{"compound": "free film of body-centred tetragonal (P42/mnm) ZnO", "system": "with water at a chemical potential of -1.5 eV from a free molecule's energy at 0 K, from bulk and surface energies alone", "method": "PBEsol on r²SCAN+rVV10 geometries", "remark": "the same calculation in r2SCAN+rVV10 missed its lab check; rough under about 2 nm", "thickness below which it is more stable than the wurtzite (P63mc) phase (at that phase's density) [nm]": 1.5}